Computed values

According to r2SCAN, the (110) surface of Mg4ZnGa (P4/mmm) (6.9 Å film) has a calculated band gap of 0.00 eV.

According to r2SCAN+rVV10, neutral interstitial Au (Au<sub>i</sub>) in AuCl<sub>3</sub>Fr<sub>4</sub> (Cmmm, #65) (32-atom supercell, elemental reference states) (remark: doubtful: it includes the strain energy of another functional's geometry) has a formation energy of 1.40 eV.

At the r2SCAN level, an Al dopant on a Ge site (Al<sub>Ge</sub>) (next to 4 Ge and 4 Hf) in AgGe<sub>2</sub>Hf (P4/nmm, #129) (substituted fraction x = 1/16) shows a lattice constant a of 3.844 Å, a lattice constant c of 9.597 Å, a mean distance from the doped site to its 8 nearest neighbours of 2.807 Å and a change in volume per atom of -0.055 %.

According to HSE06, Cd<sub>6</sub>HgMgTe<sub>8</sub> (Pm, #6) has a calculated widest gap near the Fermi level of 1.339 eV and a calculated gap between filled and empty levels of 1.339 eV.

According to HSE06, a W dopant on a Hf site (W<sub>Hf</sub>) (site 2 of 2) in C<sub>7</sub>Hf<sub>3</sub>Ta<sub>4</sub> (P-1, #2) (substituted fraction x = 1/6) (remark: doubtful: it includes the strain energy of another functional's geometry) has a substitution energy of 2.88 eV.

At the HISS level, neutral antisite Pt on the Si sublattice (Pt<sub>Si</sub>) (4-fold site) in NiPt<sub>4</sub>Si<sub>3</sub>Sr<sub>2</sub> (P-4m2, #115) (30-atom simulation cell) shows a density of states within about 0.4 eV of the Fermi level of 0.374 states/eV per atom.

At the optPBE-vdW level, a Sn dopant on a Bi site (Sn<sub>Bi</sub>) in BiNi<sub>2</sub>Sc<sub>4</sub>Zr (Fmmm, #69) (substituted fraction x = 1/4) (remark: doubtful: it includes the strain energy of another functional's geometry) shows a substitution energy of -0.09 eV.

At the PBEsol level, the AuPtSn<sub>2</sub>Sr (100) surface (P4/nmm, #129) (9.4 Å thick film) shows a work function of 3.99 eV.

At the r2SCAN+rVV10 level, Ba<sub>3</sub>LiO<sub>9</sub>Ru<sub>2</sub> (P-3m1, #164) shows a density of states within about 0.4 eV of the Fermi level of 0.612 states/eV per atom.

At the r2SCAN level, Pb8Te (I4/mmm) shows a formation energy of -0.02 eV/atom.

At the PBEsol level, Cd<sub>3</sub>HgS<sub>10</sub>Zn<sub>6</sub> (Pm, #6) shows a mean distance from Hg to its 4 nearest neighbours of 2.508 Å and a mean distance from Cd to its 4 nearest neighbours of 2.487 Å.

According to r2SCAN+rVV10, BInNiRh<sub>2</sub> (P4/mmm, #123) has a density of states within about 0.4 eV of the Fermi level of 0.349 states/eV per atom.